DFT results

We ran GGA-PBEsol on polar orthorhombic Hf0.5Zr0.5O2 (space group Pca2_1) with 12.5% of the cations replaced by Sc and 6.25% by Mo (stress-free, one quasi-random Hf13Zr13Sc4Mo2O64 cell, single domain, axis 1 the long one and 3 along the polarization as counted from fluorite) (remark: not checked against measurements) and found that its piezoelectric constant d33 is -2.6 pm/V, its piezoelectric constant d31 is -5.6 pm/V, its piezoelectric constant d32 is -2.7 pm/V, its piezoelectric constant d15 is -5.9 pm/V, its piezoelectric constant d24 is 8.7 pm/V and its piezoelectric constant d33,f of a clamped film (along c) is -4.86 pm/V.